Calculated properties

Formula	System	Method	Remark	Result
a-In-Zn-O (cation ratio In:Zn = 1:2)	Zn atom (bonded to 4 O; 2.90 Å from the defect) at interstitial H (charge -1; as a hydroxyl; nearest metals Zn at 2.2 Å, In at 2.5 Å, Zn at 2.5 Å, Zn at 2.6 Å and Zn at 2.7 Å)	LAK on r2SCAN geometries	such values missed their lab check; a learned potential made the glass; it may ionize in a larger cell; metals trap two of the electrons, and in HSE06 such forms are almost never as stable as charge +1; includes a lasting rearrangement of the glass	⁶⁷Zn quadrupole coupling constant (C_Q) -13.7 MHz
a-Ga-Zn-O (cation ratio Ga:Zn = 1:5)	Zn atom (bonded to 5 O; to 4 O without the defect; 3.62 Å from the defect) at an O vacancy with one H 2.8 Å away (charge -1; as H on metal; the missing O was bonded to 1 Ga and 2 Zn; the metals nearest to the vacant site are Zn at 1.5 Å, Ga at 1.6 Å, Zn at 1.9 Å, Zn at 3.2 Å and Zn at 3.5 Å)	HSE06 on r2SCAN geometries	such values missed their lab check; a learned potential made the glass; metals trap two of the electrons, and in HSE06 such forms are almost never as stable as charge +1; the sign means little, as η is near 1	⁶⁷Zn quadrupole coupling constant (C_Q) 19.6 MHz
a-In-Zn-O (cation ratio In:Zn = 1:3)	Zn atom (bonded to 5 O; 3.91 Å from the defect) at an O vacancy with one H 4.1 Å away (charge -1; as H on metal; the missing O was bonded to 1 In and 3 Zn; the metals nearest to the vacant site are In at 1.4 Å, Zn at 1.8 Å, Zn at 2.1 Å, Zn at 2.7 Å and Zn at 3.3 Å)	LAK on r2SCAN geometries	such values missed their lab check; a learned potential made the glass; it may ionize in a larger cell; metals trap two of the electrons, and in HSE06 such forms are almost never as stable as charge +1	⁶⁷Zn quadrupole coupling constant (C_Q) 20.4 MHz
a-In-Zn-O (cation ratio In:Zn = 1:5)	Zn atom (bonded to 4 O; 2.49 Å from the defect) at interstitial H (charge -1; as a hydroxyl; nearest metals Zn at 2.0 Å, Zn at 2.3 Å, Zn at 2.5 Å, Zn at 2.5 Å and Zn at 2.8 Å)	r2SCAN	such values missed their lab check; a learned potential made the glass; it may ionize in a larger cell; metals trap two of the electrons, and in HSE06 such forms are almost never as stable as charge +1	⁶⁷Zn quadrupole coupling constant (C_Q) 21.5 MHz; asymmetry η_Q of the quadrupole coupling tensor 0.84
a-Ga-Zn-O (cation ratio Ga:Zn = 2:1)	Zn atom (neighbours O at 1.87, 1.89 and 1.91 Å; nearest metal Ga at 2.91 Å; 3.47 Å from the defect) at an O vacancy (charge +2; the missing O was bonded to 3 Ga; nearest metals Ga at 1.9 Å, Ga at 1.9 Å, Ga at 2.1 Å, Ga at 3.2 Å and Zn at 3.5 Å)	r2SCAN	such values missed their lab check; a learned potential made the glass; includes a lasting rearrangement of the glass	⁶⁷Zn quadrupole coupling constant (C_Q) 53.4 MHz; asymmetry η_Q of the quadrupole coupling tensor 0.22
a-Ga-Zn-O (cation ratio Ga:Zn = 1:1)	Zn atom (bonded to 4 O; 3.50 Å from the defect) at interstitial H (charge +1; as a hydroxyl; nearest metals Ga at 2.4 Å, Zn at 2.5 Å, Ga at 2.6 Å, Zn at 3.1 Å and Zn at 3.1 Å)	HSE06 on r2SCAN geometries	such values missed their lab check; a learned potential made the glass; includes a lasting rearrangement of the glass; the sign means little, as η is near 1	⁶⁷Zn quadrupole coupling constant (C_Q) -19.6 MHz
amorphous multicomponent oxide with In, Ga and Zn cations in a mole ratio of 1:3:6	Zn atom (bonded to 4 O at 1.96 to 2.04 Å), defect-free, quenched sample 7	LAK on r2SCAN geometries	such values missed their lab check; a learned potential made the glass	⁶⁷Zn quadrupole coupling constant (C_Q) -15.9 MHz
amorphous In-Ga-Zn oxide (In:Ga:Zn = 2:1:3)	Zn atom (bonded to 4 O; 2.68 Å from the defect) at interstitial H (charge -1; as a hydroxyl; nearest metals Zn at 2.4 Å, Ga at 2.4 Å, Zn at 2.4 Å, Zn at 2.7 Å and Ga at 3.1 Å)	LAK on r2SCAN geometries	such values missed their lab check; a learned potential made the glass; it may ionize in a larger cell; metals trap two of the electrons, and in HSE06 such forms are almost never as stable as charge +1	⁶⁷Zn quadrupole coupling constant (C_Q) -13.1 MHz
a-Ga-Zn-O (cation ratio Ga:Zn = 1:2)	Zn atom (bonded to 4 O; 3.92 Å from the defect) at an O vacancy (charge +2; the missing O was bonded to 1 Ga and 3 Zn; nearest metals Zn at 2.1 Å, Zn at 2.3 Å, Zn at 2.5 Å, Ga at 3.1 Å and Zn at 3.3 Å)	r2SCAN	such values missed their lab check; a learned potential made the glass; includes a lasting rearrangement of the glass; the sign means little, as η is near 1	⁶⁷Zn quadrupole coupling constant (C_Q) -34.7 MHz; asymmetry η_Q of the quadrupole coupling tensor 0.93
amorphous multicomponent oxide with In, Ga and Zn cations in a mole ratio of 1:1:4	Zn atom (bonded to 4 O at 1.96 to 2.10 Å), defect-free, quenched sample 6	r2SCAN with semicore states	such values missed their lab check; a learned potential made the glass	⁶⁷Zn quadrupole coupling constant (C_Q) 18.1 MHz
amorphous multicomponent oxide with In, Ga and Zn cations in a mole ratio of 1:2:1	Zn atom (bonded to 4 O; 3.45 Å from the defect) at an O vacancy holding one H (charge +1; as H on metal; the missing O was bonded to 1 In and 2 Ga; nearest metals Ga at 1.6 Å, Ga at 2.8 Å, In at 2.8 Å, In at 2.9 Å and Zn at 3.2 Å)	LAK on r2SCAN geometries	such values missed their lab check; a learned potential made the glass	⁶⁷Zn quadrupole coupling constant (C_Q) 25.5 MHz
amorphous multicomponent oxide with In, Ga and Zn cations in a mole ratio of 5:1:6	Zn atom (bonded to 4 O; 3.32 Å from the defect) (the lower in coupling of 2 such) at an O vacancy holding one H (charge -1; as H on metal; the missing O was bonded to 2 In and 1 Ga; nearest metals Ga at 1.6 Å, In at 1.7 Å, In at 2.4 Å, Zn at 3.3 Å and Zn at 3.7 Å)	HSE06 on r2SCAN geometries	such values missed their lab check; a learned potential made the glass; it may ionize in a larger cell; metals trap two of the electrons, and in HSE06 such forms are almost never as stable as charge +1	⁶⁷Zn quadrupole coupling constant (C_Q) 23.5 MHz